PBEsol run on VW2 [Fmmm, #69], biaxially strained by -1.6% in the (001) plane finished: longest W bond length in the first coordination shell = 3.153 Å, out-of-plane strain normal to (001) = 1.530 %
LDA run on TaMo [Pm-3m, #221] (remark: doubtful: the average over energy may be far from the value at the Fermi level itself, and can even change the other way) finished: density of states within about 0.4 eV of the Fermi energy = 0.775 states/eV per atom
r2SCAN run on ThCo2Ge2 [P4/nmm, #129], magnetic ordering: ferromagnetic finished: density of states within about 0.2 eV of the Fermi energy = 0.781 states/eV per atom, spin polarization around the Fermi energy = 2.05 %
r2SCAN run on HfW2CN2 [P3m1, #156], at 2 gigapascals finished: density of states within about 0.4 eV of the Fermi energy = 0.434 states/eV per atom